Calculated properties

Calculations on gaseous NbO2Br (name: bromodioxoniobium) with PBE0-D3(BJ)//ωB97X-D3(BJ) (remark: not checked against measurements) yield a vertical ionization energy of 10.82 eV, an adiabatic ionization energy of 10.48 eV, a vertical electron affinity of 2.29 eV, an adiabatic electron affinity of 2.46 eV and an anion vertical detachment energy of 2.64 eV.
With B2GP-PLYP-D3(BJ)//ωB97X-D3(BJ), we obtain for gaseous GeHF2 (name: difluorogermyl radical) (remark: not checked against measurements) a vertical ionization energy of 10.21 eV, an adiabatic ionization energy of 8.95 eV, a vertical electron affinity of 1.90 eV, an adiabatic electron affinity of 2.58 eV and an anion vertical detachment energy of 3.06 eV.